crystal  symmetry  system  method  remark  defect formation energy [eV]
WMoRu₅Co  Amm2, no. 38  neutral Ru vacancy (V_Ru) (site 1 of 3), 32-atom cell, from the pure elements  r²SCAN+rVV10  -  3.03
GaAl₅P₆  R3, no. 146  neutral P vacancy (V_P) (site 2 of 4), 48-atom cell, from the pure elements  DFT (PBEsol)  -  4.19
Ca6GeO8  Fm-3m  neutral O vacancy (6-fold site), 30-atom cell, from the pure elements  DFT (r2SCAN)  -  7.47
ZrTa₂Ir₂Ga₂  R3̄m, no. 166  neutral Ir vacancy (V_Ir), 28-atom cell, from the pure elements  vdW-DF-C09  doubtful: it includes the strain energy of another functional's geometry  4.57
SnGe₃Si₁₀  R3m, no. 160  neutral Ge vacancy (V_Ge) (site 1 of 3), 42-atom cell, from the pure elements  DFT (PBEsol)  -  3.19
Y₄ScP₅  I4/m, no. 87  neutral P vacancy (V_P) (next to 2 Sc and 4 Y), 30-atom cell, from the pure elements  vdW-DF2  doubtful: it includes the strain energy of another functional's geometry  3.18
In₃AlAs₃Sb  Pmm2, no. 25  neutral In vacancy (V_In) (next to 3 As and 1 Sb), 32-atom cell, from the pure elements  r²SCAN+D4  -  3.62
CsCuZrSe₃  Cmcm, no. 63  neutral Zr vacancy (V_Zr), 36-atom cell, from the pure elements  vdW-DF-cx  doubtful: it includes the strain energy of another functional's geometry  6.37
InGa2AlAs4  I-4  neutral Al-on-In antisite, 32-atom cell, from the pure elements  DFT (r2SCAN)  -  -0.44
Ga₅Al₇  C2/m, no. 12  neutral Ga vacancy (V_Ga) (next to 10 Al and 2 Ga), 36-atom cell, Al-rich  DFT (r2SCAN)  doubtful  0.41
PdSn₂  Fm3̄m, no. 225  neutral Sn vacancy (V_Sn), 24-atom cell, Pd-rich  DFT (PBEsol)  -  0.53
Au₂AgAl  P4/mmm, no. 123  neutral Ag-on-Au antisite defect (Ag_Au), 32-atom cell, from the pure elements  SCAN+rVV10  doubtful: it includes the strain energy of another functional's geometry  0.42
ordered AlP₀.₅As₀.₅  P1, no. 1  neutral H at an interstitial site (Hᵢ), 32-atom cell, from the pure elements  DFT (r2SCAN)  -  2.25
CdZnSeTe  I2₁2₁2₁, no. 24  neutral Te self-interstitial (Teᵢ), 32-atom cell, from the pure elements  hybrid DFT (HSE06)  -  2.02
Ti₅Pt₄NiGe₅  Cm, no. 8  neutral Ni-on-Ge antisite defect (Ni_Ge) (site 1 of 5), 45-atom cell, from the pure elements  DFT (r2SCAN)  -  3.35
CaSn₂Sb  P4/mmm, no. 123  neutral Sb-on-Sn antisite defect (Sb_Sn), 32-atom cell, from the pure elements  hybrid DFT (HSE06)  doubtful: it includes the strain energy of another functional's geometry  -0.05